Simulation summary

LiBiOI2 (P4/nmm); hybrid DFT (HSE06); theoretical bandgap energy: 1.72 eV
trigonal Ca$_2$OF$_2$ (P-3m1); hybrid DFT (HSE06); theoretical direct band gap: 6.70 eV
triclinic MoTiHg$_3$O$_2$F$_8$ (P1); DFT (r2SCAN); average volume per atom: 17.9 Å³/atom
Ti2CH (P3m1); DFT (r2SCAN); density: 4.41 g/cm3; energy above the lowest-energy combination of other phases: 12 meV atom⁻¹; cohesive energy E$_c$: 5.62 eV per atom; electronic density of states at the Fermi level N(E$_F$): 0.52 per eV per atom
tetragonal AlGa$_3$Sb$_4$ (I-42m); hybrid DFT (HSE06); theoretical bandgap energy: 1.06 eV
tetragonal TaTiZr$_2$P$_2$ (P-4m2); DFT (r2SCAN); magnetic moment: 0.00 μB per atom
tetragonal GaLaSiO (P4/nmm); DFT (PBEsol); average volume per atom: 18.6 Å³/atom
Zn4Al4Mo3O16 (P63mc); hybrid DFT (HSE06); theoretical direct band gap: 2.97 eV
orthorhombic Li$_2$RbSb (Pmmn); DFT (r2SCAN); formation energy: -0.69 eV per atom
orthorhombic FeSc$_3$C$_4$ (Immm); DFT (r2SCAN); formation energy: -0.50 eV per atom
LiHg2ScO4 (C2/m); DFT (r2SCAN); average volume per atom: 13.4 Å³/atom
hexagonal WVP$_2$ (P6$_3$/mmc); DFT (PBEsol); magnetic moment: 0.00 μB per atom